Simulation summary

When the isolated neutral Cu–Mo diatomic system (lowest state identified, spin-unrestricted SCF) is calculated with scalar-relativistic r2SCAN, the expectation value of S² (2.2 Å apart) is 8.84.
When HCO(ads) → CH(ads) + O(ads) on RhAl(110) with mixed Al/Rh termination is calculated with r2SCAN+rVV10//rev-vdW-DF2 (remark: the same calculation in rev-vdW-DF2 missed its lab check), the activation barrier from the adsorbed reactant is 1.14 eV.
We ran r2SCAN+SOC on CsCl-type AuSc (r²SCAN geometry) (remark: the lattice has imaginary phonons at 295 K in one or more functionals) and found that its mean Fermi velocity is 6.34 ×10⁵ m/s.
When (001)-oriented polar orthorhombic Hf0.5Zr0.5O2 (space group Pca2_1) between short-circuited (110)-oriented tungsten electrodes (8 cation planes, ordered cation sublattice, film's in-plane lattice imposed on bcc W, abrupt monodomain model, top interface with Al on all outermost cation sites and a deficit of 1/2 O per such site, P (from cubic fluorite) pointing away from the bottom interface) is calculated with PBEsol on r2SCAN+rVV10 geometries (remark: not checked against measurements), the out-of-plane electric field in the film (negative if it opposes the polarization) is -0.6 MV/cm.
When CH2N(a) → CH2(a) + N(a) on the Ir(111) facet is calculated with rev-vdW-DF2 (remark: this method missed its lab check), the activation barrier from the adsorbed reactant is 1.61 eV.
When an F atom (bonded to Cl) of intact adsorbed ClF3 on hydroxylated m-HfO2(-111) with terminal and bridging OH coverages of 2.3 and 2.3 nm⁻² (adsorption density 0.76 nm⁻²) is calculated with r2SCAN ΔSCF on r2SCAN+rVV10 geometries (remark: its lab check passed, but had no case like this; partly dissociated, with a bond stretched by over 18%; at best metastable, as a reacted form is lower; less sure, as electrons probably drifted into a level that the hole pulls down), the core-level F 1s binding energy (from the vacuum level of the adsorbate-free surface, calibrated to one measured line) is 689.10 eV.
When the reaction N-H* + InMe3 → N-InMe2* + CH4 (first ligand exchange) on β-Si3N4(0001) surface with 6.0 NH2/nm² and 6.0 NH/nm² (in-plane supercell area 1.50 nm²) is calculated with transition-state theory on HSE06-D3(BJ)//r2SCAN+rVV10 (remark: r2SCAN+rVV10 missed its lab check on barriers), the log10 of the rate of crossing the barrier in s⁻¹ (from the gas at 1 Torr, per free site, 200 °C) is -2.7, the log10 of the rate of crossing the barrier in s⁻¹ (from the gas at 1 Torr, per free site, 300 °C) is -2.3, the log10 of the rate of crossing the barrier in s⁻¹ (from the gas at 1 Torr, per free site, 400 °C) is -2.0, the log10 of the rate constant of crossing the barrier in s⁻¹ (from the adsorbed state, 100 °C) is -4.2, the log10 of the rate constant of crossing the barrier in s⁻¹ (from the adsorbed state, 200 °C) is -0.6 and the log10 of the rate constant of crossing the barrier in s⁻¹ (from the adsorbed state, 300 °C) is 1.8.
We ran HSE06 hybrid DFT on Al(N) in wurtzite AlN (P6_3mc, no. 186) (charge +3, spin 1/2, about C1 symmetry, nucleus: N with 4 Al at 1.83 to 1.93 Å, 2.82 Å from the atom with the most spin) (remark: this charge is never the stable one) and found that its net p spin on the atom (in its PAW sphere) is 0.033 electrons.